Computed values

r²SCAN+rVV10 predicts that monoclinic Zr<sub>2</sub>S<sub>5</sub> [P2<sub>1</sub>/m, No. 11] has a calculated E<sub>g</sub> of 1.26 eV.